Simulation summary

formula & space group & theory & magnetic moment [μB per atom] \\
\hline
ZrV$_2$S$_2$Se$_4$ & #12 & HSE06 & 0.24 \\